formula, symmetry, functional, remark, E_f [eV/atom], lab value
Ti4As4TeSe3, C2, r2SCAN, -, -0.9, -
Hf2TaReS4Se4, C2/m, r2SCAN+rVV10, -, -1.1, -
ScZrRh6, P4/mmm, PET-OMat-S (machine-learned potential), -, -0.6, -
HfZr2Zn3, P4/mmm, r2SCAN, -, -0.3, -
GeAs4STe6, P-3m1, r2SCAN+rVV10, -, 0.0, -
ScZrTe, P4/nmm, PBEsol, -, -0.8, -
RuSi, Cmcm, HSE06, doubtful: it includes the strain energy of another functional's geometry, -0.2, RuSi (phase not stated): formation enthalpy = -67 kJ/mol (298 K)
Pt4P3N5, R3, rSCAN, doubtful: it includes the strain energy of another functional's geometry, -0.1, -
SrZnPd2Ga, I-4m2, rVV10, -, -0.6, -
Mg6InSn, P4/mmm, LDA, -, -0.1, -
Nb4RuAlN2, P-6m2, r2SCAN+D3(BJ)-ATM, -, -0.7, -
KLuPo2, P63/mmc, vdW-DF-C09, -, -1.1, -
Hg2Cd2Se2TeS, P1, AM05, -, -0.4, -
Hf5Zn, P-62m, PET-MAD-S 1.6 (machine-learned potential), -, 0.0, -
LiGaSn2O6, R3, SevenNet-0+D3(BJ) (machine-learned potential), -, -1.9, -
Ti6P, P-31m, LDA, doubtful: it includes the strain energy of another functional's geometry, -0.2, -
BaRuAs, P4/nmm, r2SCAN+SOC, -, -0.8, -
Hf2RuRh, P4/mmm, MS-PBEl, doubtful: it includes the strain energy of another functional's geometry, -0.9, -
YRuSi, P-6m2, BEEF-vdW, -, -0.6, -
Ga4AlP4As, I-4m2, PET-OMAD-S (machine-learned potential), -, -0.4, -
Ca2CdAl7, P4mm, LDA, -, -0.2, -
BaPdO3, P63mc, HSE06, -, -1.5, -
Al3Co2, P-3m1, PBEsol, -, -0.4, -
CaTlO6I, P312, r2SCAN, -, -1.2, -